| Compound | Space group | System | Theory | Remark | Result |
|---|---|---|---|---|---|
| AlN | P6₃mc | cleavage along a (101̄0) plane doped with Si at N sites, wurtzite, 1.62 Si atoms/nm² (1 per 4 primitive surface cells), charge-neutral supercell, cleaved across an interlayer spacing of 1.79 Å, both faces terminated by Al and N | r2SCAN meta-GGA | - | maximum atomic moment m_max at a rigid cleavage opening of 0.25 Å 0.23 μB; maximum atomic moment m_max at a rigid cleavage opening of 0.45 Å 0.23 μB; maximum atomic moment m_max at a rigid cleavage opening of 0.65 Å 0.24 μB; maximum atomic moment m_max at a rigid cleavage opening of 0.9 Å 0.24 μB; maximum atomic moment m_max at a rigid cleavage opening of 1.4 Å 0.24 μB; maximum atomic moment m_max at a rigid cleavage opening of 2.2 Å 0.27 μB |
| reaction in which aqueous H₂O₂ oxidizes the silicon–silicon bond of the SiF₃-Si(SiH₃)(GeH₃)₂ cluster model for SiGe | - | 1 M etchant, +3 explicit H2O, multi-step oxidation | r²SCAN-D4/SMD//B3LYP-D4 | this method missed its lab check; the change with temperature is unreliable | log10 of the per-bond transition state theory rate in s⁻¹ at 80 °C in 1 M etchant 7.0 |
| bare Ir(111) | - | ordered monolayer of the carboxylic acid C12H25NO2 (R-COOH → RCOO* + ½ H2, R = 11-aminoundecyl), 3.93 molecules per nm², 1 per cell | rev-vdW-DF2 | - | number of gauche defects in the chains 0 per cell; average number of bonds to the surface 2 per molecule; average O–Ir bond length (molecule–surface) 2.11 Å |
| amorphous In-Ga-Zn oxide (In:Ga:Zn = 3:2:1) | - | In atom (bonded to 6 O; to 5 O without the defect; 2.92 Å from the defect) at an O vacancy holding two H (charge +2; as one H on metal and a hydroxyl; the missing O was bonded to 2 In, 1 Ga and 1 Zn; nearest metals Zn at 1.8 Å, Ga at 1.9 Å, In at 2.8 Å, In at 2.8 Å and In at 3.2 Å) | LAK on r²SCAN geometries | such values missed their lab check, which had only other elements; a learned potential made the glass | C_Q(¹¹⁵In) 179 MHz |
| SiH2Cl2 adsorbed on Si-terminated TaSi2(10-12) precovered with 7.9 CH3 per nm² | - | 1.53 nm² cell | optB88-vdW//rev-vdW-DF2 | the same calculation in rev-vdW-DF2 missed its lab check on clean surfaces; the surface itself rearranges; an adsorbed state may be short-lived; it may split as it lands; the layer has a lower arrangement that the search missed | binding energy to the surface (negative if bound) -0.48 eV |
| Si on Ga's site with added H near the interface of Si3N4 on the polar faces of GaN | - | Si₃N₄/GaN interface 1, gallium-polar (0001) orientation of the GaN, 0.8 Å into the GaN | r2SCAN meta-GGA | one site in one model; a metastable level in HSE06; the same calculation in HSE06 missed its lab check | (+1/0) charge transition level above the VBM of GaN 0.91 eV |
| RuTi | Pm3̄m | vacancy-mediated La diffusion, starting from La_Ru + V_Ru, lowest-energy pair with La moved to the Ti site | r2SCAN meta-GGA | a structure wasn't relaxed in its final electronic state | net Bader charge of the La atom in the transition state 0.74 e; μ(La) at the transition state 0.07 μB; V_rel (saddle point) 17.8 Å3; shortest La–Ru separation in the transition-state geometry 2.53 Å; shortest La–Ti separation in the transition-state geometry 2.58 Å |
| polar Pca2₁ Hf₀.₅Zr₀.₅O₂ containing Sr on 6.25% of cation sites together with compensating O-site vacancies on 3.12% of O sites | - | on a (111) polar-phase template at +2% epitaxial strain, in its own energetically favored orientation, one Hf₁₅Zr₁₅Sr₂O₆₂ quasirandom configuration | r2SCAN meta-GGA | not checked against measurements; the best-oriented polar phase is strongly distorted | min(apc, bpc, cpc) 5.123 Å; intermediate-length cell edge in the pseudocubic setting 5.151 Å; longest edge of the pseudocubic cell 5.282 Å |
| an N dangling bond (backed by two Si and one Al) with added F near the interface of Si3N4 on the polar faces of Al0.25Ga0.75N | - | 1.1 Å into the amorphous Si3N4 from interface 1, the metal face, (0001), of Al0.25Ga0.75N against Si3N4 | r2SCAN meta-GGA | one site in one model; a lower structure may be missing; the passivant doesn't stay bonded at the defect; the defect moves or rebonds away from this site; the same calculation in HSE06 missed its lab check | (-1/-2) charge transition level above the VBM of Al₀.₂₅Ga₀.₇₅N 1.42 eV |
| HfSiO₄ | I4₁/amd | Si-on-Hf antisite defect adjacent to a N-on-O substitution, Q = 0, S = 1/2, point group ~Cs | HSE06 hybrid DFT | - | total hafnium spin population -0.01 electrons; total nitrogen spin population 0.90 electrons; total oxygen spin population 0.11 electrons; total silicon spin population 0.00 electrons |
| monoclinic (P21/c) HfO2 with Al on 3.12% of the cation sites and H on 1.56% of the anion sites | - | stress-free, one quasi-random Hf31AlO63H cell | r²SCAN+rVV10 | - | εr^S (static, mean) 16.9; lowest principal static κ at fixed strain 14.0; intermediate principal value of the clamped static dielectric tensor 17.7; greatest principal value of the static relative permittivity tensor at zero strain change 19.1 |
| monoclinic HfO₂ | - | Ta-on-Hf substitution adjacent to an In-on-Hf substitution, lowest formation energy configuration for each q | HSEsol | the supercell may bias an open shell's anisotropy; not checked against measurements | dΔE_f/dε for (001) in-plane biaxial strain (positive in tension), q = -1, εF = 0 at the VBM -14 meV/%; strain sensitivity of the charged-state formation energy at the VBM, q = -1, uniaxial tensile stress along [100], signed per unit tensile strain -60 meV/% |
| amorphous indium gallium oxide with an atomic In:Ga ratio of 1:5 | - | Ga atom (bonded to 5 O at 1.90 to 2.03 Å) (the higher in coupling of 2 such), quenched sample no. 3, free of defects | r²SCAN with semicore states | such values missed their lab check; a learned potential made the glass | ⁷¹Ga quadrupolar coupling constant C_Q -16.5 MHz |
| C_i in the interfacial region of Si₄O₅N₂ on Si(001) | - | 0.7 Å into the Si from interface 2, bonded to 1 H + 3 Si at charge +2, bonded to 3 Si at charge -2 | TASK | one site in one model; the defect moves or rebonds away from this site; the same calculation in HSE06 missed its lab check | effective Hubbard correlation energy U of the defect at charge +1 -0.35 eV |
| gaseous SbCl2(NEt2) | - | name: dichloro(diethylamido)antimony | G0W0@ωB97X-D3(BJ)//ωB97X-D3(BJ) | not checked against measurements | binding energy of occupied level 20, counted from the highest, with levels of like energy grouped 24.3 eV; binding energy of occupied level 21, counted from the highest, with levels of like energy grouped 24.6 eV; binding energy of occupied level 22, counted from the highest, with levels of like energy grouped 25.0 eV; binding energy of occupied level 23, counted from the highest, with levels of like energy grouped 28.0 eV |
| molybdenite (MoS₂) | P6₃/mmc | Si-on-Mo substitution | HSE06 hybrid DFT | - | double acceptor level (-1/-2) below Ec 0.57 eV |
| α-quartz SiO₂ | P3₂21 | Hg-on-Si substitution, charge -1, spin 1/2, about C2 symmetry, nucleus: Si with 4 O at 1.58 to 1.64 Å, 3.38 Å from the atom with the most spin, mean of 2 alike | HSE06 hybrid DFT | the isotropic part lacks core polarization | isotropic HFCC of ²⁹Si 7.29 MHz; ²⁹Si dipolar hyperfine coupling T (A∥ = a_iso + 2T) -1.30 MHz |
| ZnO | - | Pb-on-Zn substitution, charge +1, spin 1/2, about C3v symmetry, nucleus: Zn with 4 O at 1.96 to 2.02 Å, 5.19 Å from the atom with the most spin | DD-PBE0 on HSE06 geometries | the isotropic part lacks core polarization | ⁶⁷Zn isotropic hyperfine interaction A_iso 1.01 MHz; ⁶⁷Zn anisotropic hyperfine constant b (A∥ = a + 2b) 0.17 MHz |
| [Hf(C₉H₆NO)(OH)₃(H₂O)]⁰(aq) | - | distorted octahedral, singlet, ligand bound by 1 phenolic O and 1 ring N; ligand, in any protonation state: 8-hydroxyquinolinate | ωB97M-V/SMD//B3LYP-D4 with no outer waters | - | HOMO level -8.047 eV; lowest unoccupied MO energy (orbital may be spatially diffuse) 0.039 eV; ΔE_solv (continuum model) -141.2 kJ/mol; electric dipole moment 11.85 D |
| Cl-modified Mo(100) (5.1 Cl nm⁻² added to the bare surface) | - | recoil ejection of Cl from the surface, outermost Cl atom with 2 Cl-Mo bonds to the surface, 4.962 eV recoil along the outward surface normal, 0.79 nm² cell, 0 K, single trajectory | r²SCAN molecular dynamics | - | maximum restoring force on the Cl atom 2.37 eV/Å; height gained by the chlorine atom at the force maximum 0.69 Å; off-normal flight angle at the point of Cl escape 0 deg; in-plane kinetic energy of Cl on leaving the surface 0.00 eV; total kinetic energy of the slab atoms at the moment the Cl comes clear 0.07 eV; displacement of the most displaced slab atom as the chlorine atom clears the surface 0.07 Å |
| W | Im3̄m | Cu randomly substituted for W, 6.0 defects per 100 lattice sites | LDA on PBEsol geometries | - | electronic density of states at the Fermi energy, N(EF) 0.49 states/(eV atom) |
| step HCOOH* → CHOH* + O* on COD-precovered Ru(0001) (1.3 COD/nm²) | - | 1.59 nm² cell, cod: 1,5-cyclooctadiene | RPBE//rev-vdW-DF2 | the clean surface's cell may differ in width | ΔETS relative to the clean surface (gas-phase reference for both) 0.12 eV |
| amorphous indium gallium oxide with an atomic In:Ga ratio of 3:1 | - | In atom (bonded to 6 O; to 5 O without the defect; 2.49 Å from the defect) at two interstitial H from a split H2 (charge 0; as one H on metal and a hydroxyl; the metals nearest to either H are In at 1.9 Å, In at 2.4 Å, Ga at 2.4 Å, In at 2.5 Å and In at 2.9 Å) | r2SCAN meta-GGA | not checked against measurements; a learned potential made the glass; with the core hole its sign may differ | initial-state In 1s core-level binding energy shift relative to the In average in the defect-free film -0.16 eV; ΔEB(In 1s, initial state) with respect to the same site in the defect-free cell -0.13 eV |
| thermal ALD of Ni2Al3 on Al-terminated Ni2Al3(10-11) from Ni(iPr-dad)2, then AlI3, then H2 | - | doses: 10 Pa for 2 s then 100 Pa for 10 s then 100 Pa for 10 s, with 5 s purges, iPr-dad: 1,4-diisopropyl-1,4-diazabutadiene | a mean-field microkinetic model on rev-vdW-DF2 (worse than guessing on published processes) | this model missed its lab check; the precursor already loosens a ligand as it lands; the model has no sink for the precursor's carbon, so any that stays limits growth; no growth of Ni2Al3, with solid C favoured; that may be false, as this functional puts deposition too far uphill | net Al GPC at 400 °C 0.00 atoms/nm²; net Ni GPC at 400 °C 0.00 atoms/nm² |